Calculated properties

SrLaPt₂P₂ (space group #194), neutral interstitial Pt, 48-site supercell, all Δμ = 0 relative to the elemental phases
functional: r2SCAN+D3(BJ)-ATM
formation enthalpy: 1.05 eV

BeGaAlTe₄ (space group #82), neutral Al on the Ga site, 35-site supercell, all Δμ = 0 relative to the elemental phases
functional: r2SCAN+D4
remark: doubtful: it includes the strain energy of another functional's geometry
formation enthalpy: -0.35 eV

LaY₂Cu₂Al₇ (space group #12), neutral La on the Y site, 36-site supercell, all Δμ = 0 relative to the elemental phases
functional: PET-OMat-S (machine-learned potential)
formation enthalpy: 0.34 eV

PbN₂S₂ (space group #19), neutral N vacancy (1-fold site), 40-site supercell, all Δμ = 0 relative to the elemental phases
functional: MACE-MPA-0 (machine-learned potential)
remark: doubtful: it includes the strain energy of another functional's geometry
formation enthalpy: -0.10 eV

Au₂InGa₂ (space group #194), neutral Au vacancy, 30-site supercell, all Δμ = 0 relative to the elemental phases
functional: DFT (r2SCAN)
formation enthalpy: 1.43 eV

Ta₄MoCr (space group #123), neutral Ta on the Cr site, 24-site supercell, all Δμ = 0 relative to the elemental phases
functional: OFR2
remark: doubtful: it includes the strain energy of another functional's geometry
formation enthalpy: 0.23 eV

ScHfGa₆ (space group #123), neutral Sc on the Ga site (next to 8 Ga and 4 Hf), 32-site supercell, all Δμ = 0 relative to the elemental phases
functional: SevenNet-l3i5 (machine-learned potential)
formation enthalpy: -0.34 eV

Cd₃Hg₄ZnTe₈ (space group #6), neutral Cd vacancy (site 2 of 3), 32-site supercell, all Δμ = 0 relative to the elemental phases
functional: PET-OMAD-S (machine-learned potential)
formation enthalpy: 2.03 eV